{"formula": "cubic PbGe", "sg": "F4̄3m, No. 216", "xc": "optB86b-vdW", "remark": "without LO-TO splitting", "top zone-centre optical mode [1/cm]": 176}
{"formula": "beta-quartz GeO₂", "xc": "HSE06@PBE", "calculated direct gap Eg,dir [eV]": 4.894, "expt.": "GeO2 (rutile, P42/mnm): optical gap 5.35 eV (direct-allowed transition)"}
{"formula": "Cs2ZnS2", "sg": "Ibam", "case": "+4.5% biaxial strain in the (001) plane, other dimensions held", "xc": "DFT-LDA", "elastic strain energy [meV atom⁻¹]": 17.55, "average in-plane stress (tensile positive) [GPa]": 1.887}
{"formula": "Mn2Sb", "sg": "P4/nmm", "case": "spins ferromagnetic", "xc": "DFT (PBEsol)", "remark": "doubtful", "spin polarisation near the Fermi level [%]": -29.16}
{"formula": "rhombohedral ordered MnS₀.₅Se₀.₅", "sg": "R3̄m, No. 166", "xc": "DFT (PBEsol)", "total magnetic moment per atom [μB/atom]": 0.0}
{"formula": "tetragonal ordered Zr₀.₅Hf₀.₅N", "sg": "P4/mmm, No. 123", "case": "fixed ZrTiN₂ cell", "xc": "DFT (PBEsol)", "calculated band gap Eg [eV]": 0.0}
{"formula": "monoclinic ZrWO₄", "sg": "P2/c, No. 13", "xc": "CHGNet 0.3.0 (machine-learned potential)", "volume [A^3/atom]": 14}
{"formula": "tetragonal LaSi₂NbO₈", "sg": "I4̄m2, No. 119", "case": "fixed YSi₂NbO₈ cell", "xc": "DFT (PBEsol)", "remark": "doubtful", "effective mass of electrons [m0]": 2.23}
{"formula": "PdAu", "sg": "R-3m", "case": "+2.25% biaxial strain in the (0001) plane", "xc": "DFT (PBE)", "density of electronic states g(E) within roughly 0.2 eV on either side of the Fermi level [states/eV per atom]": 0.652, "average electron speed at the Fermi level [10⁵ m/s]": 4.892}
{"formula": "cubic Ba₂CaTeO₆", "sg": "Fm3̄m, No. 225", "case": "at a pressure of 3 GPa", "xc": "PBE0@PBE", "calculated band gap Eg [eV]": 6.2}
{"formula": "Fe2Co3Pt3", "sg": "P-4m2", "case": "-1.6% biaxial strain in the (001) plane", "xc": "DFT (PBE)", "density of electronic states g(E) within roughly 0.2 eV on either side of the Fermi level [states/eV per atom]": 0.824, "spin polarisation near the Fermi level [%]": -59.24, "largest on-site spin moment [Bohr magnetons]": 3.032, "elastic strain energy [meV atom⁻¹]": 6.873, "average in-plane stress (tensile positive) [GPa]": -4.910}
{"formula": "rhombohedral CdZrN₂", "sg": "R3̄m, No. 166", "xc": "WC", "remark": "doubtful", "mh* (harmonic average over directions) [m0]": 0.607}